Zr2CTe (P63/mmc) by r2SCAN → magnetic moment per atom 0.00 μ_B/atom
pyrite FeS2 (Pa-3), temperature: 300, carriers: holes, doping: 19 by AMSET in r2SCAN with spin-orbit coupling → AMSET-predicted Seebeck coefficient α at nh = 10¹⁹ cm⁻³ and T = 300 K 682 uV/K
CuGa2Se3I (Cm) by r2SCAN+rVV10 → calculated Kane energy EP of the lowest direct interband transition 0.92 eV
Pb₆Sn (R3̄m) by PBEsol with the coupling to phonons → Sommerfeld coefficient 17.57 mJ/(mol K²)
SrAl₂S₄ (I422), temperature: 300, mass of: Sr, mass: 137.3 by Boltzmann equation in r2SCAN, with Sr's mass set to 137.3 → relative coherence contribution to the lattice thermal conductivity at room temperature (BTE, r2SCAN, one element's mass changed) 3 %, four-phonon scattering fraction for heat-carrying modes at room temperature from the Boltzmann transport equation with r2SCAN and an altered atomic mass for one element 10 %, phonon mean free path at 50% cumulative lattice thermal conductivity at room temperature (BTE, r2SCAN, one element's mass changed) 8.7 nm
NaFeSe2 (I-42d) by r2SCANh → band gap calculated with the r2SCANh hybrid functional 1.96 eV, difference between the direct and fundamental band gaps (r2SCANh) 0.27 eV
PbThSe (Cmcm) by r2SCAN → magnetic moment per atom 0.00 μ_B/atom
NaBiBr₂F₂ (Pmma) by PBE+D3 → magnetic moment per atom 0.00 μ_B/atom
tetragonal double perovskite Cs₂AgAuCl₆ by r2SCAN → electron effective mass for density of states calculations 3.551 m0, lightest principal electron mass 0.50 m0, interband spacing to the next-higher band at the electron band edge 3.93 eV, density of states effective mass of holes mdh 1.764 m0, hole effective mass in the lightest direction 0.543 m0, effective hole mass mh* along the direction of largest mass 0.981 m0
LiBiO₂ (P2₁/m) by r2SCAN+rVV10 → crystallographic density Dx 7.41 g/cm3, E_compound − E_competing phases 41 meV per atom, cohesive energy 4.06 eV/atom
Cs3YF6 (I4/mmm) by HSE06 → calculated minimum direct energy gap 7.32 eV
LiHg2Cd (Cmcm) by PBEsol, fully quasi-harmonic → full-QHA αV/3 at room temperature (PBEsol) 46.6 ppm/K
I-Cu2MoS4 (I-42m) by the Bethe-Salpeter equation (on r2SCAN's bands) → BSE-calculated electron–hole binding energy of the lowest-lying spin-singlet exciton 0.377 eV, E(first non-dark singlet) − E(S1) 103 meV, exciton singlet–triplet splitting 222.2 meV
ScZrON (P4/mmm) by r2SCAN → atomic volume 11.6 A^3/atom
Li₂BeCl₄ (I4̄2m) by r2SCAN → calculated minimum direct energy gap 7.05 eV
Sc₃Al₂C₂O₂N (R3̄m) by r2SCAN (remark: without LO-TO splitting) → highest optical phonon frequency at Γ 760 1/cm
Li₂HgI₄ (P4̄m2) by r2SCAN with spin-orbit coupling → r2SCAN k-linear spin-splitting coefficient at the VBM 0.32 eV Å, r2SCAN VBM valley splitting 0.000 meV
NaAsS₂ (C2/c) by r2SCAN → crystallographic density Dx 2.97 g/cm3, cohesive energy 3.16 eV/atom; vs observed: NaAsS2 (monoclinic, P21/c): density 2.86 g/cm³ (directly measured density)
CaNbO₂N (Pmc2₁) by r2SCAN's harmonic phonons → zero-point correction to Eg from r2SCAN phonons, excluding lattice expansion -406 meV, vibrational correction to Eg at room temperature and fixed lattice constants from r2SCAN lattice dynamics -495 meV
ZnInGaTe4 (I-4), start: r²SCAN by derived from G0W0 from r2SCAN → calculated absolute deviation of the G₀W₀ quasiparticle gap from 1.7 eV 0.03 eV
Zr₃CN₂ (I4/mmm) by PBEsol → phonon-limited electrical resistivity at room temperature in the lowest-resistivity direction 11.53 uOhm cm, resistivity anisotropy ρ_max/ρ_min 1.49, line resistivity at 8 nm linewidth and 300 K (square cross-section) 22.0 uOhm cm
Tl₃AsTe₃ (P1) by r2SCAN+rVV10 → magnetic moment per atom 0.00 μ_B/atom
IrIBr2 (C2/m) by r2SCAN+rVV10 → magnetic moment per atom 0.00 μ_B/atom
cubic perovskite CsYbF3 (Pm-3m) by r2SCAN+rVV10 → atomic volume 19.0 A^3/atom